Compound, Symmetry, Theory, Result
rhombohedral Al2C3N6, R-3c, r²SCAN, elastic modulus c11 150 GPa; elastic modulus c12 48.8 GPa; elastic modulus c13 48.9 GPa; elastic modulus c33 579 GPa; elastic modulus c44 31.3 GPa; elastic modulus c14 -1.5 GPa
orthorhombic gallium dibromide, Pnna, r²SCAN+rVV10, elastic modulus c11 28.1 GPa; elastic modulus c12 8.6 GPa; elastic modulus c13 8.5 GPa; elastic modulus c22 24.0 GPa; elastic modulus c23 7.5 GPa; elastic modulus c33 24.9 GPa
CrB-type scandium monosilicide, Cmcm, r²SCAN, elastic modulus c11 184 GPa; elastic modulus c12 46.5 GPa; elastic modulus c13 78.0 GPa; elastic modulus c22 249 GPa; elastic modulus c23 32.2 GPa; elastic modulus c33 219 GPa
triclinic CuC10N4H4S4Cl2, P-1, r²SCAN+rVV10, elastic modulus c45 -6.7 GPa; elastic modulus c46 2.8 GPa; elastic modulus c56 -0.5 GPa
orthorhombic In2Ir2RhMgY3, Amm2, r²SCAN, elastic modulus c11 130 GPa; elastic modulus c12 87.8 GPa; elastic modulus c13 96.4 GPa; elastic modulus c22 150 GPa; elastic modulus c23 85.1 GPa; elastic modulus c33 146 GPa
ε-bismuth oxide, -, r²SCAN, elastic modulus c11 24.4 GPa; elastic modulus c12 15.6 GPa; elastic modulus c13 13.1 GPa; elastic modulus c22 132 GPa; elastic modulus c23 5.9 GPa; elastic modulus c33 74.2 GPa
monoclinic C9H9F3N2O3S, P21, r²SCAN+rVV10, elastic modulus c44 4.4 GPa; elastic modulus c55 10.8 GPa; elastic modulus c66 9.6 GPa; elastic modulus c15 2.8 GPa; elastic modulus c25 2.3 GPa; elastic modulus c35 3.1 GPa
triclinic BaSiTe3, P-1, r²SCAN+rVV10, elastic modulus c11 28.5 GPa; elastic modulus c12 15.0 GPa; elastic modulus c13 16.3 GPa; elastic modulus c22 40.7 GPa; elastic modulus c23 8.6 GPa; elastic modulus c33 42.2 GPa